Computed values

crystal	space group	system	method	remark	result
AlLuY2S6	R3	-	PBEsol	-	lowest zone-centre optic mode frequency (negative when imaginary) 83.30 cm^-1; mean clamped-ion dielectric constant 6.954; orientationally averaged refractive index in the long-wavelength limit 2.637; optical anisotropy Δn (n$_e$ − n$_o$) -0.013
Ti3Ag	Pm-3n	-3% biaxial strain in the (001) plane, other dimensions held	r²SCAN	-	mean NN distance 2.565 Å; d$_{min}$(Ti–first shell) 2.462 Å; longest Ti–neighbour distance in the first coordination sphere 3.109 Å
Al$_2$Ga$_2$InP$_5$	I$\bar{4}$m2	-	PBEsol	without LO-TO splitting	maximum zone-center phonon frequency (no LO-TO splitting) 446 cm^-1
RhTiSb	F$\bar{4}$3m	with the lattice vectors of TiRhBi	DD-RSH-CAM	-	theoretical E$_{gap}$ 1.12 eV